According to PBEsol ΔSCF on r2SCAN+rVV10 geometries, a surface Ni atom (bonded to 4 Si, and to C and Zn of the adsorbate; 0.2 Å above the adsorbate-free surface's top heavy atom) beside reacted ZnMe2 (split into CH3Zn (on Ni and Si) and CH3 (on Si)) on bare NiSi(010), in the setting Pnma, whose b is the shortest axis (coverage 0.89 per nm²) (remark: its lab check passed, but had no case like this; the thin slab distorts; the surface is metastable, as it has a lower form; other products may be lower) has a binding energy offset of the nickel 2p3/2 photoemission peak from the substrate's own peak of -0.74 eV.